compound  functional  result
LaCu2(10-10) on hexagonal ZnS(10-10) [4H polytype]  r2SCAN+rVV10  shortest distance across 2.58 Å; interface dipole -1.74 eV
LaMg3(111) on BaAl2O4(0001)  r2SCAN+rVV10  shortest distance across 2.60 Å; interface dipole 0.34 eV
V3Sn(100) on Bi2MgO6(100)  r2SCAN+rVV10  shortest distance across 1.69 Å; interface dipole -2.24 eV
Rh(110) on cubic ZnS(110)  r2SCAN+rVV10  shortest distance across 2.21 Å; interface dipole -0.38 eV
F-43m CdS(100) on I-42d ZnSnP2(100), fit 3  r2SCAN+rVV10  shortest distance across 2.35 Å
I-4 Zr3Te(110) on Fd-3m Mg2GeO4(110)  r2SCAN+rVV10  shortest distance across 2.13 Å; interface dipole -0.61 eV
P63/mmc Ti2AlC(0001) on P-4m2 Ga2AsP(112) [zincblende (110)]  r2SCAN+rVV10  shortest distance across 2.41 Å; interface dipole 0.30 eV
Ca(111) on Ta6S(001)  r2SCAN+rVV10  shortest distance across 3.01 Å
Fm-3m ThSe(100) on Pm-3m Na3OCl(100)  r2SCAN+rVV10  shortest distance across 2.06 Å; interface dipole 1.08 eV
TaO2(100) on SrMg2As2(0001)  r2SCAN+rVV10  shortest distance across 1.97 Å; interface dipole 1.16 eV
TbMg(100) on FeAs2(101)  r2SCAN+rVV10  shortest distance across 2.60 Å; interface dipole -2.01 eV
Cmcm ScGe2(010) on Pnma MoO3(100)  r2SCAN+rVV10  shortest distance across 1.97 Å; interface dipole -3.78 eV
Ni3Sn4(100) on BiNbO4(100)  r2SCAN+rVV10  shortest distance across 1.89 Å
TiN(100) on ZrSiO4(110)  r2SCAN+rVV10  shortest distance across 2.14 Å; interface dipole -1.16 eV
Ti3InN(100) on InGaSb2(001) [zincblende (100)]  r2SCAN+rVV10  shortest distance across 2.60 Å; interface dipole -0.74 eV
Fm-3m Ni(111) on R-3c Ga2O3(0001)  r2SCAN+rVV10  shortest distance across 2.46 Å; interface dipole -0.04 eV